Computed values

compound & space group & theory & remark & harmonic mean of the directional hole effective masses [m₀] \\
\hline
Cu₃Y₂LaO₆ & C2/m, monoclinic & DFT-r2SCAN & doubtful & 2.569 \\